Relaxed structures from a DFT study of the reaction O-SiHCl2* + H2O2 → O-SiCl2(OH)* + H2O (oxidant's insertion; following O-H* + SiHCl3 → O-SiHCl2* + HCl; the grafted Si is bonded to one O of the surface) on α-cristobalite SiO2(101) with 4.9 single silanols per nm²

They can include metastable forms, forms that only their symmetry keeps from distorting, and reference structures, such as a clean host or a free molecule. Many lattices were held, and may come from another functional. Learned potentials proposed many of the starting structures, and made any amorphous part.

A slab (2 Cl, 18 H, 66 O and 33 Si atoms), relaxed in r2SCAN+rVV10 with the first 40 atoms held:
119
Lattice="12.8567 0 0 -2.0524 12.6918 0 0 0 27.5" pbc="T T F"
H 7.08 2.814 6
H 3.353 5.987 6
H -0.375 9.16 6
H 8.755 12.333 6
H 1.73 0.184 6.474
H 10.859 3.357 6.474
H 7.132 6.53 6.474
H 3.405 9.703 6.474
O 5.86 1.102 7.332
O 2.133 4.275 7.332
O 11.262 7.448 7.332
O 7.535 10.621 7.332
Si 6.589 2.542 7.355
Si 2.862 5.715 7.355
Si -0.866 8.888 7.355
Si 8.264 12.061 7.355
Si 2.254 0.294 7.843
O 9.266 0.518 7.774
Si 11.383 3.467 7.843
O 5.539 3.691 7.774
Si 7.656 6.64 7.843
O 1.812 6.864 7.774
Si 3.929 9.813 7.843
O 10.942 10.037 7.774
O 0 2.816 7.898
O 9.129 5.989 7.898
O 5.402 9.162 7.898
O 1.675 12.335 7.898
Si 5.232 0.017 8.345
O 2.383 1.84 8.29
Si 1.505 3.19 8.345
O 11.512 5.013 8.29
Si 10.634 6.363 8.345
O 7.785 8.186 8.29
Si 6.907 9.536 8.345
O 4.058 11.358 8.29
O 7.806 2.577 8.414
O 4.078 5.75 8.414
O 0.351 8.923 8.414
O 9.48 12.096 8.414
Si 9.111 1.723 8.847
O 10.41 2.681 8.865
Si 5.378 4.891 8.852
O 6.679 5.849 8.866
Si 1.65 8.063 8.854
O 2.953 9.021 8.867
Si 10.775 11.237 8.852
O -0.774 12.188 8.867
O 5.253 0.632 9.839
O 1.536 3.832 9.825
O 10.674 7.016 9.818
O 6.893 10.173 9.832
O 8.951 1.153 10.348
O 5.19 4.301 10.345
O 1.468 7.462 10.344
O 10.527 10.662 10.34
O 0.13 2.14 11.248
O 9.181 5.364 11.199
Si 9.986 6.768 11.249
Si 4.59 0.418 11.294
Si 0.88 3.576 11.272
O 5.449 8.552 11.31
Si 6.256 9.958 11.297
O 1.713 11.721 11.3
O 3.601 1.655 11.613
O -0.16 4.767 11.607
O 8.973 7.978 11.578
O 5.26 11.174 11.669
Si 9.446 1.401 11.87
Si 5.683 4.524 11.872
Si 1.928 7.688 11.882
Si 11.059 10.833 11.86
O -0.334 10.175 11.987
O 10.903 0.769 12.143
O 7.155 3.91 12.115
O 9.572 2.972 12.228
O 5.804 6.099 12.211
O 3.396 7.066 12.155
O 2.055 9.258 12.221
Si 8.695 4.321 12.347
O -1.649 12.393 12.258
O 5.754 0.439 12.422
Si 12.462 1.099 12.384
O 2.039 3.625 12.401
O 11.135 6.757 12.389
Si 4.941 7.449 12.384
O 7.443 9.968 12.394
Si 1.181 10.611 12.359
Si -0.395 5.9 12.742
Si 8.747 9.081 12.744
O 8.366 0.666 12.813
Si 3.365 2.771 12.765
O 4.638 3.768 12.848
O 0.868 6.909 12.828
O 10.031 10.059 12.847
Si 5.066 12.34 12.773
O -0.146 1.773 13.847
O 8.906 5.023 13.805
O 1.32 11.256 13.834
O 5.153 8.031 13.901
O 8.375 8.327 14.142
H 0.763 1.721 14.179
O 3.013 2.072 14.191
H 9.799 4.953 14.172
O -0.73 5.192 14.172
H 6.076 8.151 14.177
O 4.929 11.677 14.244
H -0.358 4.315 14.327
H 8.708 7.429 14.262
H 3.556 1.332 14.492
H 1.532 10.624 14.543
H 4.012 8.853 15.013
O 2.132 8.988 15.247
O 3.475 9.348 15.672
Si 4.885 12.024 15.818
H 1.829 8.48 16.013
Cl 8.23 0.859 16.217
Cl 3.017 12.661 16.357
H 5.278 10.874 16.627

A slab (2 Cl, 18 H, 66 O and 33 Si atoms), relaxed in r2SCAN+rVV10 with the first 40 atoms held:
119
Lattice="12.8567 0 0 -2.0524 12.6918 0 0 0 27.5" pbc="T T F"
H 7.08 2.814 6
H 3.353 5.987 6
H -0.375 9.16 6
H 8.755 12.333 6
H 1.73 0.184 6.474
H 10.859 3.357 6.474
H 7.132 6.53 6.474
H 3.405 9.703 6.474
O 5.86 1.102 7.332
O 2.133 4.275 7.332
O 11.262 7.448 7.332
O 7.535 10.621 7.332
Si 6.589 2.542 7.355
Si 2.862 5.715 7.355
Si -0.866 8.888 7.355
Si 8.264 12.061 7.355
Si 2.254 0.294 7.843
O 9.266 0.518 7.774
Si 11.383 3.467 7.843
O 5.539 3.691 7.774
Si 7.656 6.64 7.843
O 1.812 6.864 7.774
Si 3.929 9.813 7.843
O 10.942 10.037 7.774
O 0 2.816 7.898
O 9.129 5.989 7.898
O 5.402 9.162 7.898
O 1.675 12.335 7.898
Si 5.232 0.017 8.345
O 2.383 1.84 8.29
Si 1.505 3.19 8.345
O 11.512 5.013 8.29
Si 10.634 6.363 8.345
O 7.785 8.186 8.29
Si 6.907 9.536 8.345
O 4.058 11.358 8.29
O 7.806 2.577 8.414
O 4.078 5.75 8.414
O 0.351 8.923 8.414
O 9.48 12.096 8.414
Si 5.381 4.893 8.845
Si 10.771 11.236 8.85
Si 9.108 1.72 8.854
O 10.409 2.676 8.865
O 6.679 5.853 8.866
Si 1.653 8.067 8.86
O 2.955 9.023 8.865
O -0.774 12.184 8.869
O 5.224 0.632 9.838
O 1.541 3.812 9.836
O 10.679 7.017 9.816
O 6.922 10.185 9.82
O 5.205 4.297 10.334
O 10.484 10.655 10.327
O 8.928 1.158 10.359
O 1.506 7.505 10.373
O 9.225 5.334 11.201
Si 4.581 0.419 11.304
O 0.121 2.123 11.257
Si 0.887 3.549 11.286
Si 10.004 6.753 11.25
O 5.437 8.588 11.28
Si 6.263 9.985 11.273
O 1.744 11.697 11.343
O 3.595 1.654 11.641
O -0.144 4.753 11.613
O 8.968 7.946 11.58
O 5.281 11.216 11.605
Si 11.044 10.809 11.837
Si 9.432 1.375 11.886
Si 5.706 4.544 11.852
Si 1.943 7.712 11.923
O -0.346 10.152 11.891
O 10.893 0.735 12.115
O 7.171 3.929 12.114
O 5.828 6.127 12.164
O 3.425 7.126 12.227
O 9.567 2.942 12.258
O 2.031 9.269 12.341
O -1.659 12.364 12.25
O 5.771 0.468 12.4
Si 12.448 1.066 12.376
O 2.028 3.577 12.435
Si 8.717 4.309 12.357
O 11.161 6.76 12.381
Si 4.985 7.48 12.369
O 7.442 9.964 12.378
Si 1.124 10.613 12.387
Si -0.38 5.89 12.745
Si 8.738 9.066 12.727
Si 3.398 2.786 12.789
O 4.645 3.817 12.822
O 0.894 6.883 12.837
O 10.034 10.025 12.838
Si 5.054 12.332 12.76
O 8.376 0.628 12.854
O 8.933 5.025 13.807
O -0.187 1.722 13.852
O 5.333 8.063 13.875
O 0.996 11.255 13.851
H 6.289 8.111 14.075
O 8.323 8.313 14.119
O 4.826 11.537 14.148
H 9.83 4.962 14.169
O -0.745 5.186 14.169
H 0.679 1.574 14.254
O 3.179 2.142 14.261
H 8.709 7.442 14.281
H -0.334 4.335 14.362
H 1.607 11.13 14.599
H 3.977 1.821 14.709
H 4.563 9.135 14.819
O 3.99 9.685 15.426
Si 4.19 11.62 15.64
Cl 6.132 1.121 15.725
O 2.587 11.461 16.044
H 3.781 9.18 16.22
H 2.224 12.299 16.355
Cl 5.537 11.36 17.162

A slab (2 Cl, 18 H, 66 O and 33 Si atoms), relaxed in r2SCAN+rVV10 with the first 40 atoms held:
119
Lattice="12.8567 0 0 -2.0524 12.6918 0 0 0 27.5" pbc="T T F"
H 7.08 2.814 6
H 3.353 5.987 6
H -0.375 9.16 6
H 8.755 12.333 6
H 1.73 0.184 6.474
H 10.859 3.357 6.474
H 7.132 6.53 6.474
H 3.405 9.703 6.474
O 5.86 1.102 7.332
O 2.133 4.275 7.332
O 11.262 7.448 7.332
O 7.535 10.621 7.332
Si 6.589 2.542 7.355
Si 2.862 5.715 7.355
Si -0.866 8.888 7.355
Si 8.264 12.061 7.355
Si 2.254 0.294 7.843
O 9.266 0.518 7.774
Si 11.383 3.467 7.843
O 5.539 3.691 7.774
Si 7.656 6.64 7.843
O 1.812 6.864 7.774
Si 3.929 9.813 7.843
O 10.942 10.037 7.774
O 0 2.816 7.898
O 9.129 5.989 7.898
O 5.402 9.162 7.898
O 1.675 12.335 7.898
Si 5.232 0.017 8.345
O 2.383 1.84 8.29
Si 1.505 3.19 8.345
O 11.512 5.013 8.29
Si 10.634 6.363 8.345
O 7.785 8.186 8.29
Si 6.907 9.536 8.345
O 4.058 11.358 8.29
O 7.806 2.577 8.414
O 4.078 5.75 8.414
O 0.351 8.923 8.414
O 9.48 12.096 8.414
Si 5.38 4.893 8.845
Si 10.771 11.236 8.85
Si 9.107 1.72 8.854
O 10.409 2.676 8.865
O 6.679 5.853 8.865
Si 1.654 8.067 8.86
O 2.955 9.023 8.865
O -0.774 12.184 8.869
O 5.224 0.632 9.838
O 1.541 3.812 9.836
O 10.68 7.017 9.816
O 6.922 10.185 9.82
O 5.205 4.296 10.333
O 10.483 10.656 10.328
O 8.926 1.159 10.359
O 1.507 7.504 10.373
O 9.224 5.333 11.198
Si 10.004 6.751 11.249
Si 4.582 0.418 11.305
O 0.123 2.12 11.256
Si 0.887 3.548 11.286
O 5.436 8.589 11.279
Si 6.264 9.986 11.272
O 1.746 11.696 11.344
O 3.595 1.653 11.642
O -0.146 4.75 11.614
O 8.967 7.943 11.578
O 5.283 11.217 11.604
Si 11.043 10.808 11.837
Si 9.432 1.375 11.885
Si 5.704 4.544 11.851
Si 1.943 7.711 11.923
O -0.346 10.152 11.89
O 10.892 0.735 12.113
O 7.17 3.93 12.116
O 5.828 6.127 12.159
O 3.425 7.126 12.228
O 9.566 2.942 12.258
O 2.03 9.268 12.341
O -1.661 12.362 12.254
O 5.772 0.468 12.4
Si 12.447 1.066 12.376
O 2.028 3.577 12.435
Si 8.717 4.309 12.355
O 11.159 6.758 12.382
Si 4.985 7.48 12.366
O 7.443 9.963 12.378
Si 1.124 10.613 12.387
Si -0.38 5.888 12.745
Si 8.737 9.063 12.726
Si 3.397 2.785 12.79
O 4.644 3.818 12.823
O 0.894 6.881 12.836
O 10.035 10.02 12.838
Si 5.055 12.332 12.76
O 8.377 0.628 12.854
O 8.935 5.029 13.804
O -0.189 1.723 13.851
O 5.339 8.058 13.873
O 0.995 11.253 13.852
H 6.296 8.1 14.071
O 8.322 8.306 14.117
O 4.829 11.536 14.148
H 9.832 4.962 14.166
O -0.742 5.186 14.171
H 0.675 1.574 14.256
O 3.176 2.141 14.261
H 8.702 7.43 14.267
H -0.332 4.334 14.361
H 1.609 11.13 14.597
H 3.971 1.811 14.708
H 4.582 9.126 14.822
O 4.01 9.681 15.429
Si 4.193 11.611 15.64
Cl 6.118 1.114 15.724
O 2.59 11.444 16.042
H 3.788 9.177 16.219
H 2.226 12.279 16.358
Cl 5.538 11.367 17.168

A slab (2 Cl, 18 H, 66 O and 33 Si atoms), relaxed in r2SCAN+rVV10 with the first 40 atoms held:
119
Lattice="12.8567 0 0 -2.0524 12.6918 0 0 0 27.5" pbc="T T F"
H 7.08 2.814 6
H 3.353 5.987 6
H -0.375 9.16 6
H 8.755 12.333 6
H 1.73 0.184 6.474
H 10.859 3.357 6.474
H 7.132 6.53 6.474
H 3.405 9.703 6.474
O 5.86 1.102 7.332
O 2.133 4.275 7.332
O 11.262 7.448 7.332
O 7.535 10.621 7.332
Si 6.589 2.542 7.355
Si 2.862 5.715 7.355
Si -0.866 8.888 7.355
Si 8.264 12.061 7.355
Si 2.254 0.294 7.843
O 9.266 0.518 7.774
Si 11.383 3.467 7.843
O 5.539 3.691 7.774
Si 7.656 6.64 7.843
O 1.812 6.864 7.774
Si 3.929 9.813 7.843
O 10.942 10.037 7.774
O 0 2.816 7.898
O 9.129 5.989 7.898
O 5.402 9.162 7.898
O 1.675 12.335 7.898
Si 5.232 0.017 8.345
O 2.383 1.84 8.29
Si 1.505 3.19 8.345
O 11.512 5.013 8.29
Si 10.634 6.363 8.345
O 7.785 8.186 8.29
Si 6.907 9.536 8.345
O 4.058 11.358 8.29
O 7.806 2.577 8.414
O 4.078 5.75 8.414
O 0.351 8.923 8.414
O 9.48 12.096 8.414
Si 9.11 1.722 8.848
O 10.41 2.679 8.865
Si 5.378 4.892 8.855
O 6.679 5.85 8.866
Si 1.648 8.065 8.852
O 2.955 9.017 8.869
Si 10.776 11.237 8.853
O -0.773 12.188 8.868
O 5.254 0.622 9.845
O 1.541 3.831 9.825
O 10.668 7.016 9.819
O 6.911 10.159 9.835
O 8.944 1.153 10.348
O 1.437 7.483 10.347
O 10.528 10.667 10.343
O 5.196 4.32 10.357
O 0.144 2.117 11.233
O 9.184 5.357 11.201
Si 4.603 0.384 11.302
Si 0.887 3.556 11.27
Si 9.989 6.761 11.254
O 5.458 8.54 11.316
Si 6.271 9.945 11.297
O 1.746 11.671 11.299
O 3.602 1.608 11.635
O -0.163 4.737 11.608
O 8.975 7.966 11.598
O 5.282 11.175 11.639
Si 9.447 1.399 11.868
Si 5.681 4.523 11.891
Si 1.909 7.662 11.884
Si 11.056 10.831 11.866
O -0.334 10.176 11.987
O 10.905 0.764 12.127
O 7.157 3.92 12.133
O 3.386 7.044 12.098
O 9.571 2.967 12.228
O 5.788 6.095 12.267
O 2.037 9.218 12.301
O -1.649 12.387 12.278
O 5.765 0.406 12.433
Si 12.461 1.094 12.379
O 2.047 3.598 12.397
Si 8.702 4.32 12.356
O 11.145 6.742 12.386
Si 4.916 7.445 12.381
O 7.443 9.953 12.407
Si 1.179 10.591 12.371
Si -0.401 5.865 12.748
O 8.375 0.663 12.82
Si 3.368 2.739 12.772
O 4.64 3.738 12.848
O 0.874 6.859 12.834
Si 8.75 9.07 12.765
O 10.032 10.053 12.85
Si 5.091 12.321 12.766
O -0.164 1.791 13.835
O 8.931 5.018 13.812
O 1.3 11.253 13.845
O 5.028 8.068 13.896
H 0.735 1.726 14.189
O 3.008 2.052 14.201
H 9.835 4.965 14.158
O -0.761 5.147 14.165
H 5.925 8.179 14.247
O 8.392 8.331 14.169
O 5.002 11.634 14.219
H -0.402 4.263 14.316
H 8.718 7.431 14.293
H 3.512 1.282 14.489
H 1.739 10.705 14.514
H 3.791 9.122 14.77
O 3.353 9.837 15.282
Si 4.338 11.105 15.575
Cl 3.2 12.552 16.412
Cl 5.839 10.551 16.814
H 2.68 9.211 17.154
O 2.461 9.344 18.084
H 3.15 8.879 18.565

A slab (2 Cl, 18 H, 66 O and 33 Si atoms), relaxed in r2SCAN+rVV10 with the first 40 atoms held:
119
Lattice="12.8567 0 0 -2.0524 12.6918 0 0 0 27.5" pbc="T T F"
H 7.08 2.814 6
H 3.353 5.987 6
H -0.375 9.16 6
H 8.755 12.333 6
H 1.73 0.184 6.474
H 10.859 3.357 6.474
H 7.132 6.53 6.474
H 3.405 9.703 6.474
O 5.86 1.102 7.332
O 2.133 4.275 7.332
O 11.262 7.448 7.332
O 7.535 10.621 7.332
Si 6.589 2.542 7.355
Si 2.862 5.715 7.355
Si -0.866 8.888 7.355
Si 8.264 12.061 7.355
Si 2.254 0.294 7.843
O 9.266 0.518 7.774
Si 11.383 3.467 7.843
O 5.539 3.691 7.774
Si 7.656 6.64 7.843
O 1.812 6.864 7.774
Si 3.929 9.813 7.843
O 10.942 10.037 7.774
O 0 2.816 7.898
O 9.129 5.989 7.898
O 5.402 9.162 7.898
O 1.675 12.335 7.898
Si 5.232 0.017 8.345
O 2.383 1.84 8.29
Si 1.505 3.19 8.345
O 11.512 5.013 8.29
Si 10.634 6.363 8.345
O 7.785 8.186 8.29
Si 6.907 9.536 8.345
O 4.058 11.358 8.29
O 7.806 2.577 8.414
O 4.078 5.75 8.414
O 0.351 8.923 8.414
O 9.48 12.096 8.414
Si 10.779 11.239 8.847
Si 9.109 1.722 8.852
O 10.41 2.677 8.864
Si 5.377 4.892 8.856
O 6.68 5.849 8.865
Si 1.644 8.064 8.851
O 2.955 9.013 8.87
O -0.772 12.191 8.867
O 5.259 0.634 9.839
O 1.549 3.843 9.816
O 10.68 7.017 9.817
O 6.92 10.133 9.85
O 1.383 7.49 10.337
O 10.554 10.664 10.338
O 8.946 1.158 10.358
O 5.194 4.313 10.355
O 0.161 2.113 11.205
O 9.222 5.33 11.19
Si 4.632 0.375 11.302
Si 0.9 3.553 11.257
Si 10.02 6.737 11.254
Si 6.306 9.909 11.325
O 1.819 11.638 11.29
O 5.49 8.516 11.372
O -0.159 4.721 11.606
O 8.999 7.934 11.616
O 3.603 1.568 11.655
O 5.327 11.145 11.677
Si -1.745 10.842 11.847
Si 9.464 1.388 11.877
Si 5.684 4.513 11.889
O 3.391 6.965 11.936
Si 1.924 7.625 11.855
O -0.281 10.184 11.974
O 10.93 0.759 12.113
O 7.169 3.913 12.106
O 9.576 2.953 12.26
Si 8.708 4.312 12.348
O 5.779 6.072 12.294
O 2.068 9.175 12.301
O -1.608 12.397 12.257
O 5.813 0.414 12.411
Si 12.487 1.096 12.359
O 2.064 3.59 12.377
O 11.176 6.732 12.384
Si 4.875 7.412 12.395
O 7.491 9.914 12.433
Si 1.242 10.563 12.36
O 8.416 0.63 12.844
Si 3.373 2.725 12.77
O 4.661 3.699 12.843
Si -0.376 5.848 12.751
O 0.907 6.829 12.834
Si 8.829 9.064 12.757
O 10.089 10.066 12.831
Si 5.114 12.306 12.777
O -0.135 1.796 13.812
O 8.916 5.042 13.795
O 1.375 11.268 13.816
O 4.802 7.964 13.906
H 0.771 1.75 14.156
O 2.979 2.071 14.205
H 9.812 4.988 14.16
O -0.742 5.131 14.166
O 8.626 8.355 14.217
O 4.962 11.612 14.233
H -0.397 4.241 14.311
H 8.674 7.389 14.251
H 5.403 8.654 14.266
H 3.542 1.372 14.562
H 1.661 10.736 14.568
H 7.292 9.005 15.177
O 6.407 9.262 15.527
Si 4.526 11.728 15.774
H 5.51 7.649 15.94
Cl 5.518 0.776 16.034
Cl 3.29 10.17 16.246
O 6.159 8.166 16.45
H 5.658 11.753 16.695

A slab (2 Cl, 18 H, 66 O and 33 Si atoms), relaxed in r2SCAN+rVV10 with the first 40 atoms held:
119
Lattice="12.8567 0 0 -2.0524 12.6918 0 0 0 27.5" pbc="T T F"
H 7.08 2.814 6
H 3.353 5.987 6
H -0.375 9.16 6
H 8.755 12.333 6
H 1.73 0.184 6.474
H 10.859 3.357 6.474
H 7.132 6.53 6.474
H 3.405 9.703 6.474
O 5.86 1.102 7.332
O 2.133 4.275 7.332
O 11.262 7.448 7.332
O 7.535 10.621 7.332
Si 6.589 2.542 7.355
Si 2.862 5.715 7.355
Si -0.866 8.888 7.355
Si 8.264 12.061 7.355
Si 2.254 0.294 7.843
O 9.266 0.518 7.774
Si 11.383 3.467 7.843
O 5.539 3.691 7.774
Si 7.656 6.64 7.843
O 1.812 6.864 7.774
Si 3.929 9.813 7.843
O 10.942 10.037 7.774
O 0 2.816 7.898
O 9.129 5.989 7.898
O 5.402 9.162 7.898
O 1.675 12.335 7.898
Si 5.232 0.017 8.345
O 2.383 1.84 8.29
Si 1.505 3.19 8.345
O 11.512 5.013 8.29
Si 10.634 6.363 8.345
O 7.785 8.186 8.29
Si 6.907 9.536 8.345
O 4.058 11.358 8.29
O 7.806 2.577 8.414
O 4.078 5.75 8.414
O 0.351 8.923 8.414
O 9.48 12.096 8.414
Si 1.643 8.066 8.848
Si 10.78 11.24 8.843
Si 9.109 1.72 8.851
O 10.409 2.676 8.865
Si 5.377 4.892 8.856
O 6.679 5.849 8.867
O 2.956 9.012 8.871
O -0.771 12.192 8.866
O 5.272 0.629 9.84
O 1.562 3.848 9.813
O 10.649 7.003 9.828
O 6.934 10.13 9.851
O 8.946 1.13 10.347
O 1.366 7.506 10.337
O 10.569 10.655 10.327
O 5.185 4.317 10.355
O 0.181 2.099 11.18
Si 4.667 0.345 11.308
Si 0.92 3.537 11.254
O 9.257 5.315 11.262
Si 10.037 6.733 11.296
O 5.522 8.469 11.326
Si 6.34 9.869 11.327
O 1.88 11.594 11.289
O -0.136 4.698 11.62
O 3.62 1.515 11.676
O 9.027 7.922 11.704
O 5.324 11.077 11.692
Si 1.931 7.607 11.844
Si -1.713 10.836 11.826
Si 9.49 1.344 11.86
Si 5.703 4.47 11.885
O 3.407 6.956 11.869
O -0.25 10.158 11.94
O 10.962 0.717 12.068
O 7.184 3.86 12.056
O 9.593 2.904 12.243
O -1.547 12.394 12.222
Si 12.514 1.073 12.327
O 5.79 6.028 12.325
Si 4.896 7.364 12.328
O 2.096 9.145 12.347
O 5.855 0.385 12.411
O 2.09 3.557 12.368
Si 8.717 4.258 12.372
O 11.231 6.728 12.385
O 7.506 9.875 12.443
Si 1.263 10.539 12.351
O 8.463 0.56 12.834
Si 3.389 2.687 12.775
O 4.684 3.653 12.84
Si -0.344 5.825 12.766
O 0.954 6.794 12.84
Si 8.87 9.078 12.833
O 10.121 10.099 12.821
Si 5.146 12.259 12.774
O -0.13 1.773 13.784
O 1.384 11.274 13.797
O 8.818 4.889 13.858
O 4.904 7.92 13.865
H 0.771 1.729 14.14
H 4.362 8.683 14.1
O 2.992 2.044 14.215
H 9.696 5.05 14.226
O -0.683 5.117 14.188
O 4.987 11.572 14.237
H -0.406 4.2 14.301
O 8.829 8.529 14.344
H 3.534 1.321 14.553
H 1.436 10.733 14.591
H 8.145 7.923 14.696
H 6.02 7.696 15.177
H 7.493 9.529 15.563
O 6.747 7.816 15.828
Si 4.499 11.572 15.763
O 6.669 9.259 16.011
Cl 5.377 0.517 16.123
Cl 3.342 9.899 16.07
H 5.599 11.584 16.721

A slab (2 Cl, 18 H, 66 O and 33 Si atoms), relaxed in r2SCAN+rVV10 with the first 40 atoms held:
119
Lattice="12.8567 0 0 -2.0524 12.6918 0 0 0 27.5" pbc="T T F"
H 7.08 2.814 6
H 3.353 5.987 6
H -0.375 9.16 6
H 8.755 12.333 6
H 1.73 0.184 6.474
H 10.859 3.357 6.474
H 7.132 6.53 6.474
H 3.405 9.703 6.474
O 5.86 1.102 7.332
O 2.133 4.275 7.332
O 11.262 7.448 7.332
O 7.535 10.621 7.332
Si 6.589 2.542 7.355
Si 2.862 5.715 7.355
Si -0.866 8.888 7.355
Si 8.264 12.061 7.355
Si 2.254 0.294 7.843
O 9.266 0.518 7.774
Si 11.383 3.467 7.843
O 5.539 3.691 7.774
Si 7.656 6.64 7.843
O 1.812 6.864 7.774
Si 3.929 9.813 7.843
O 10.942 10.037 7.774
O 0 2.816 7.898
O 9.129 5.989 7.898
O 5.402 9.162 7.898
O 1.675 12.335 7.898
Si 5.232 0.017 8.345
O 2.383 1.84 8.29
Si 1.505 3.19 8.345
O 11.512 5.013 8.29
Si 10.634 6.363 8.345
O 7.785 8.186 8.29
Si 6.907 9.536 8.345
O 4.058 11.358 8.29
O 7.806 2.577 8.414
O 4.078 5.75 8.414
O 0.351 8.923 8.414
O 9.48 12.096 8.414
Si 10.779 11.239 8.847
Si 9.109 1.723 8.851
O 10.41 2.677 8.865
Si 5.377 4.893 8.859
O 6.681 5.848 8.864
Si 1.643 8.063 8.851
O 2.954 9.013 8.87
O -0.772 12.191 8.868
O 5.26 0.635 9.838
O 1.549 3.843 9.816
O 10.687 7.017 9.815
O 6.918 10.126 9.854
O 1.369 7.485 10.331
O 10.557 10.665 10.339
O 8.946 1.161 10.359
O 5.199 4.323 10.362
O 0.166 2.111 11.207
O 9.231 5.328 11.187
Si 4.635 0.376 11.302
Si 0.902 3.554 11.258
Si 10.027 6.736 11.25
Si 6.306 9.897 11.331
O 1.823 11.639 11.293
O 5.502 8.502 11.385
O -0.16 4.718 11.609
O 9.004 7.934 11.604
O 3.604 1.567 11.657
O 5.329 11.138 11.678
Si 1.928 7.617 11.844
Si -1.74 10.842 11.847
Si 9.466 1.389 11.878
Si 5.686 4.523 11.899
O 3.394 6.957 11.895
O -0.277 10.185 11.977
O 10.932 0.761 12.114
O 7.172 3.92 12.112
O 9.575 2.952 12.267
Si 8.712 4.315 12.349
O 5.78 6.076 12.319
O 2.072 9.168 12.286
O -1.607 12.396 12.261
O 5.818 0.415 12.408
Si 12.49 1.096 12.36
O 2.066 3.591 12.378
O 11.18 6.736 12.382
Si 4.86 7.41 12.412
O 7.499 9.914 12.434
Si 1.251 10.555 12.356
Si -0.373 5.85 12.749
Si 8.836 9.061 12.746
O 8.42 0.625 12.845
Si 3.375 2.726 12.769
O 4.665 3.695 12.846
O 0.914 6.824 12.831
O 10.096 10.062 12.832
Si 5.117 12.302 12.772
O -0.133 1.794 13.815
O 8.93 5.053 13.792
O 1.394 11.247 13.82
O 4.689 7.972 13.898
H 0.778 1.761 14.148
H 9.831 5.002 14.145
O 2.978 2.067 14.204
O -0.745 5.136 14.166
H 8.679 7.364 14.213
O 8.642 8.332 14.202
O 4.96 11.617 14.232
H -0.395 4.249 14.315
H 3.533 1.356 14.548
H 5.36 8.42 14.453
H 1.663 10.694 14.562
H 7.333 8.934 15.121
O 6.472 9.206 15.526
Si 4.524 11.721 15.769
Cl 5.51 0.756 16.062
Cl 3.328 10.143 16.262
O 6.423 8.312 16.672
H 5.668 11.749 16.681
H 6.582 8.942 17.389

A slab (2 Cl, 18 H, 66 O and 33 Si atoms), relaxed in r2SCAN+rVV10 with the first 40 atoms held:
119
Lattice="12.8567 0 0 -2.0524 12.6918 0 0 0 27.5" pbc="T T F"
H 7.08 2.814 6
H 3.353 5.987 6
H -0.375 9.16 6
H 8.755 12.333 6
H 1.73 0.184 6.474
H 10.859 3.357 6.474
H 7.132 6.53 6.474
H 3.405 9.703 6.474
O 5.86 1.102 7.332
O 2.133 4.275 7.332
O 11.262 7.448 7.332
O 7.535 10.621 7.332
Si 6.589 2.542 7.355
Si 2.862 5.715 7.355
Si -0.866 8.888 7.355
Si 8.264 12.061 7.355
Si 2.254 0.294 7.843
O 9.266 0.518 7.774
Si 11.383 3.467 7.843
O 5.539 3.691 7.774
Si 7.656 6.64 7.843
O 1.812 6.864 7.774
Si 3.929 9.813 7.843
O 10.942 10.037 7.774
O 0 2.816 7.898
O 9.129 5.989 7.898
O 5.402 9.162 7.898
O 1.675 12.335 7.898
Si 5.232 0.017 8.345
O 2.383 1.84 8.29
Si 1.505 3.19 8.345
O 11.512 5.013 8.29
Si 10.634 6.363 8.345
O 7.785 8.186 8.29
Si 6.907 9.536 8.345
O 4.058 11.358 8.29
O 7.806 2.577 8.414
O 4.078 5.75 8.414
O 0.351 8.923 8.414
O 9.48 12.096 8.414
Si 10.776 11.236 8.849
Si 9.109 1.722 8.851
O 10.411 2.676 8.867
Si 5.373 4.89 8.851
O 6.68 5.843 8.867
Si 1.654 8.067 8.851
O 2.955 9.026 8.866
O -0.775 12.19 8.869
O 5.268 0.647 9.832
O 1.511 3.836 9.824
O 10.688 6.987 9.831
O 6.924 10.17 9.831
O 5.138 4.294 10.333
O 10.538 10.644 10.332
O 8.944 1.157 10.357
O 1.482 7.498 10.35
O 9.198 5.347 11.237
O 1.747 11.692 11.246
Si 4.611 0.399 11.282
O 0.145 2.157 11.298
Si 0.892 3.6 11.291
Si 10.03 6.736 11.279
O 5.541 8.491 11.295
Si 6.307 9.914 11.298
O 3.605 1.61 11.631
O 9.021 7.956 11.6
O -0.14 4.78 11.663
O 5.289 11.119 11.658
Si 5.684 4.479 11.847
Si 11.086 10.815 11.844
Si 9.44 1.377 11.883
Si 1.985 7.705 11.877
O 7.155 3.827 11.976
O -0.3 10.168 11.968
O 10.905 0.743 12.132
O 3.451 7.071 12.099
O 5.83 6.04 12.224
O -1.625 12.383 12.22
O 9.562 2.939 12.278
Si 8.661 4.283 12.334
O 2.105 9.271 12.274
Si 1.211 10.613 12.328
O 5.777 0.39 12.407
Si 12.463 1.068 12.364
O 2.087 3.636 12.376
O 11.171 6.723 12.423
Si 4.998 7.417 12.391
O 7.494 9.952 12.397
O 8.382 0.606 12.829
Si 3.376 2.747 12.763
Si -0.32 5.928 12.806
O 0.923 6.956 12.826
Si 8.795 9.063 12.759
Si 5.082 12.281 12.756
O 4.677 3.704 12.852
O 10.075 10.054 12.851
O 8.776 4.994 13.793
O 1.323 11.345 13.778
O -0.198 1.662 13.883
O 5.175 8.01 13.888
H 0.717 1.813 14.176
O 2.965 2.056 14.18
H 6.08 8.134 14.204
O 8.46 8.324 14.171
O 4.927 11.592 14.217
O -0.39 5.313 14.293
H 8.758 7.409 14.257
H 3.453 1.269 14.452
H 9.216 4.478 14.49
H 11.821 4.624 14.508
H 1.569 10.805 14.538
H 11.28 1.975 14.886
O 10.44 2.181 15.364
O 10.545 3.627 15.461
Si 4.435 11.657 15.737
Cl 5.452 0.696 16.068
Cl 3.193 10.081 16.133
H 10.71 3.745 16.407
H 5.557 11.589 16.674
